Computed values

AlVO4 (F-43m) was studied in HSE06 hybrid DFT, where its lattice constant a equals 7.923 Å, its density equals 1.895 g/cm³, its mean distance to the nearest neighbour equals 1.696 Å, its shortest distance from V to its first shell of neighbours equals 1.686 Å and its longest distance from V to its first shell of neighbours equals 1.686 Å.
BaPbI (R-3m) was studied in r2SCAN+D3(BJ), where its lattice constant a equals 4.960 Å, its lattice constant c equals 37.04 Å, its density equals 5.952 g/cm³, its mean distance to the nearest neighbour equals 3.317 Å, its shortest distance from Ba to its first shell of neighbours equals 3.419 Å and its longest distance from Ba to its first shell of neighbours equals 3.534 Å.